1. free pair of neutral helium and zinc atoms, lowest electronic state found, relative to the separated-atom limit: scalar-relativistic MP2 (remark: not checked against measurements) E_int at R = 0.25 Å 792.1 eV, E_int at R = 0.3 Å 512.0 eV, E_int at R = 0.35 Å 346.5 eV, E_int at R = 0.4 Å 244.4 eV, E_int at R = 0.45 Å 178.8 eV, E_int at R = 0.5 Å 134.5 eV
2. free pair of neutral rubidium and rhenium atoms, lowest electronic state found, relative to the separated-atom limit: scalar-relativistic LDA (remark: not checked against measurements) E_int at R = 0.35 Å 9398.7 eV, E_int at R = 0.4 Å 6449.2 eV, E_int at R = 0.45 Å 4546.1 eV, E_int at R = 0.5 Å 3234.4 eV, E_int at R = 0.6 Å 1695.2 eV, E_int at R = 0.7 Å 961.8 eV
3. free pair of neutral calcium and titanium atoms, lowest electronic state found, relative to the separated-atom limit: scalar-relativistic CCSD(T) (remark: not checked against measurements) E_int at R = 2.4 Å 1.353 eV
4. an isolated pair of neutral Se and Y atoms, lowest electronic state found, relative to the separate atoms: scalar-relativistic Hartree-Fock (remark: not checked against measurements) E_int at R = 1.3 Å 54.07 eV, E_int at R = 1.4 Å 36.70 eV, E_int at R = 1.5 Å 25.00 eV, E_int at R = 1.6 Å 16.21 eV, E_int at R = 1.8 Å 5.303 eV, E_int at R = 2 Å -0.051 eV
5. free pair of neutral molybdenum and lanthanum atoms, lowest electronic state found, relative to the separated-atom limit: scalar-relativistic LDA (remark: not checked against measurements) E_int at R = 1.4 Å 35.69 eV, E_int at R = 1.5 Å 19.69 eV, E_int at R = 1.6 Å 9.490 eV, E_int at R = 1.8 Å -0.742 eV, E_int at R = 2 Å -4.117 eV, E_int at R = 2.2 Å -4.813 eV
6. free pair of neutral neon and nickel atoms, lowest electronic state found, relative to the separated-atom limit: scalar-relativistic LDA (remark: not checked against measurements) E_int at R = 0.15 Å 9531.4 eV, E_int at R = 0.2 Å 5408.8 eV, E_int at R = 0.25 Å 3395.1 eV, E_int at R = 0.3 Å 2292.9 eV, E_int at R = 0.35 Å 1547.3 eV, E_int at R = 0.4 Å 1057.8 eV
7. free pair of neutral beryllium and cadmium atoms, lowest electronic state found, relative to the separated-atom limit: scalar-relativistic CCSD(T) (remark: not checked against measurements) E_int at R = 0.4 Å 775.9 eV, E_int at R = 0.45 Å 566.5 eV, E_int at R = 0.5 Å 426.1 eV, E_int at R = 0.6 Å 256.0 eV, E_int at R = 0.8 Å 96.47 eV, E_int at R = 0.9 Å 60.52 eV
8. free pair of neutral silicon and lead atoms, lowest electronic state found, relative to the separated-atom limit: scalar-relativistic MP2 (remark: not checked against measurements; lacks spin-orbit coupling, which matters here) E_int at R = 1.6 Å 9.226 eV, E_int at R = 1.8 Å 2.317 eV, E_int at R = 2 Å -0.649 eV, E_int at R = 2.2 Å -1.911 eV
9. free pair of neutral hydrogen and selenium atoms, lowest electronic state found, relative to the separated-atom limit: scalar-relativistic Hartree-Fock (remark: not checked against measurements) E_int at R = 0.25 Å 439.9 eV, E_int at R = 0.3 Å 288.8 eV, E_int at R = 0.35 Å 200.2 eV, E_int at R = 0.4 Å 145.1 eV, E_int at R = 0.45 Å 108.4 eV, E_int at R = 0.5 Å 82.58 eV
10. free pair of neutral neon and vanadium atoms, lowest electronic state found, relative to the separated-atom limit: scalar-relativistic CCSD(T) (remark: not checked against measurements) E_int at R = 0.125 Å 11305.6 eV, E_int at R = 0.15 Å 8221.5 eV, E_int at R = 0.2 Å 4707.8 eV, E_int at R = 0.25 Å 2931.9 eV, E_int at R = 0.3 Å 1963.2 eV, E_int at R = 0.35 Å 1389.6 eV
11. free pair of neutral copper and lanthanum atoms, lowest electronic state found, relative to the separated-atom limit: scalar-relativistic CCSD(T) (remark: not checked against measurements; less sure, as one determinant describes the pair poorly) E_int at R = 2 Å 0.450 eV
12. free pair of neutral magnesium and xenon atoms, lowest electronic state found, relative to the separated-atom limit: scalar-relativistic MP2 (remark: not checked against measurements) E_int at R = 1.8 Å 9.274 eV, E_int at R = 2 Å 5.089 eV, E_int at R = 2.2 Å 2.906 eV, E_int at R = 2.4 Å 1.732 eV, E_int at R = 2.6 Å 1.064 eV, E_int at R = 2.8 Å 0.659 eV
13. free pair of neutral neon and bismuth atoms, lowest electronic state found, relative to the separated-atom limit: scalar-relativistic Hartree-Fock (remark: not checked against measurements; lacks spin-orbit coupling, which matters here) E_int at R = 2.6 Å 0.624 eV, E_int at R = 2.8 Å 0.360 eV, E_int at R = 3 Å 0.207 eV, E_int at R = 3.25 Å 0.104 eV, E_int at R = 3.5 Å 0.051 eV
14. free pair of neutral chromium and tantalum atoms, lowest electronic state found, relative to the separated-atom limit: scalar-relativistic PBE0 (remark: not checked against measurements; lacks spin-orbit coupling, which matters here) E_int at R = 1 Å 119.6 eV, E_int at R = 1.1 Å 69.45 eV, E_int at R = 1.2 Å 39.57 eV, E_int at R = 1.3 Å 21.70 eV, E_int at R = 1.4 Å 11.29 eV, E_int at R = 1.5 Å 5.560 eV
15. free pair of neutral lead and bismuth atoms, lowest electronic state found, relative to the separated-atom limit: scalar-relativistic r²SCAN (remark: not checked against measurements; lacks spin-orbit coupling, which matters here) E_int at R = 2 Å 4.717 eV, E_int at R = 2.2 Å 0.558 eV, E_int at R = 2.4 Å -1.135 eV, E_int at R = 2.6 Å -1.839 eV
16. an isolated pair of neutral Zr and Pb atoms, lowest electronic state found, relative to the separate atoms: scalar-relativistic PBE0 (remark: not checked against measurements; lacks spin-orbit coupling, which matters here) E_int at R = 1.8 Å 11.03 eV, E_int at R = 2 Å 3.845 eV, E_int at R = 2.2 Å 0.311 eV, E_int at R = 2.4 Å -1.175 eV, E_int at R = 2.6 Å -1.934 eV
17. an isolated pair of neutral Sn and Os atoms, lowest electronic state found, relative to the separate atoms: scalar-relativistic Hartree-Fock (remark: not checked against measurements) E_int at R = 0.9 Å 470.2 eV, E_int at R = 1 Å 299.2 eV
18. free pair of neutral krypton and tungsten atoms, lowest electronic state found, relative to the separated-atom limit: scalar-relativistic r²SCAN (remark: not checked against measurements) E_int at R = 0.35 Å 9072.5 eV, E_int at R = 0.4 Å 6210.6 eV, E_int at R = 0.45 Å 4384.1 eV, E_int at R = 0.5 Å 3138.2 eV, E_int at R = 0.6 Å 1643.4 eV, E_int at R = 0.7 Å 925.7 eV
19. free pair of neutral magnesium and scandium atoms, lowest electronic state found, relative to the separated-atom limit: scalar-relativistic MP2 (remark: not checked against measurements) E_int at R = 1.2 Å 33.53 eV, E_int at R = 1.3 Å 23.20 eV, E_int at R = 1.4 Å 16.36 eV, E_int at R = 1.5 Å 11.89 eV, E_int at R = 1.6 Å 8.888 eV, E_int at R = 1.8 Å 5.282 eV
20. an isolated pair of neutral Mn and Se atoms, lowest electronic state found, relative to the separate atoms: scalar-relativistic r²SCAN (remark: not checked against measurements) E_int at R = 2 Å -2.995 eV
21. free pair of neutral sodium and tellurium atoms, lowest electronic state found, relative to the separated-atom limit: scalar-relativistic Hartree-Fock (remark: not checked against measurements) E_int at R = 2.2 Å 0.419 eV, E_int at R = 2.4 Å -0.629 eV
22. free pair of neutral vanadium and osmium atoms, lowest electronic state found, relative to the separated-atom limit: scalar-relativistic CCSD(T) (remark: not checked against measurements; lacks spin-orbit coupling, which matters here) E_int at R = 1 Å 125.7 eV, E_int at R = 1.1 Å 72.34 eV, E_int at R = 1.2 Å 40.22 eV, E_int at R = 1.3 Å 20.70 eV, E_int at R = 1.4 Å 9.153 eV, E_int at R = 1.5 Å 2.597 eV
23. free pair of neutral fluorine and calcium atoms, lowest electronic state found, relative to the separated-atom limit: scalar-relativistic r²SCAN (remark: not checked against measurements) E_int at R = 0.125 Å 9156.9 eV, E_int at R = 0.15 Å 6725.4 eV, E_int at R = 0.2 Å 3922.6 eV, E_int at R = 0.25 Å 2454.5 eV, E_int at R = 0.3 Å 1632.5 eV, E_int at R = 0.35 Å 1146.9 eV
24. free pair of neutral boron and mercury atoms, lowest electronic state found, relative to the separated-atom limit: scalar-relativistic MP2 (remark: not checked against measurements) E_int at R = 1.8 Å 0.810 eV, E_int at R = 2 Å 0.045 eV, E_int at R = 2.2 Å -0.168 eV
25. an isolated pair of neutral F and I atoms, lowest electronic state found, relative to the separate atoms: scalar-relativistic PBE0 (remark: not checked against measurements) E_int at R = 1.1 Å 43.22 eV, E_int at R = 1.2 Å 24.02 eV, E_int at R = 1.3 Å 12.42 eV, E_int at R = 1.4 Å 5.475 eV, E_int at R = 1.5 Å 1.385 eV, E_int at R = 1.6 Å -0.949 eV
26. an isolated pair of neutral Ca and Sn atoms, lowest electronic state found, relative to the separate atoms: scalar-relativistic PBE0 (remark: not checked against measurements) E_int at R = 2 Å 3.997 eV, E_int at R = 2.2 Å 1.555 eV, E_int at R = 2.4 Å -0.089 eV, E_int at R = 2.6 Å -0.959 eV
27. an isolated pair of neutral Ar and Pd atoms, lowest electronic state found, relative to the separate atoms: scalar-relativistic CCSD(T) (remark: not checked against measurements) E_int at R = 2.2 Å 0.151 eV, E_int at R = 2.4 Å -0.061 eV
28. an isolated pair of neutral Cs and Re atoms, lowest electronic state found, relative to the separate atoms: scalar-relativistic PBE0 (remark: not checked against measurements) E_int at R = 0.4 Å 8697.0 eV, E_int at R = 0.45 Å 6028.1 eV, E_int at R = 0.5 Å 4329.2 eV, E_int at R = 0.6 Å 2398.0 eV, E_int at R = 0.7 Å 1383.5 eV, E_int at R = 0.8 Å 822.8 eV
29. free pair of neutral vanadium and gold atoms, lowest electronic state found, relative to the separated-atom limit: scalar-relativistic CCSD(T) (remark: not checked against measurements) E_int at R = 1.4 Å 24.57 eV, E_int at R = 1.6 Å 9.215 eV, E_int at R = 1.8 Å 2.323 eV, E_int at R = 2 Å -0.740 eV, E_int at R = 2.2 Å -2.054 eV
30. free pair of neutral sulfur and tellurium atoms, lowest electronic state found, relative to the separated-atom limit: scalar-relativistic r²SCAN (remark: not checked against measurements; the basis may hold a barely bound electron too tightly) E_int at R = 0.4 Å 2797.0 eV
31. free pair of neutral germanium and lanthanum atoms, lowest electronic state found, relative to the separated-atom limit: scalar-relativistic Hartree-Fock (remark: not checked against measurements) E_int at R = 0.3 Å 10547.2 eV, E_int at R = 0.35 Å 7155.2 eV, E_int at R = 0.4 Å 4943.1 eV, E_int at R = 0.45 Å 3472.6 eV, E_int at R = 0.5 Å 2524.9 eV, E_int at R = 0.6 Å 1430.0 eV
32. free pair of neutral helium and mercury atoms, lowest electronic state found, relative to the separated-atom limit: scalar-relativistic MP2 (remark: not checked against measurements) E_int at R = 1.4 Å 5.943 eV, E_int at R = 1.5 Å 4.309 eV, E_int at R = 1.6 Å 3.157 eV, E_int at R = 1.8 Å 1.722 eV, E_int at R = 2 Å 0.942 eV, E_int at R = 2.2 Å 0.508 eV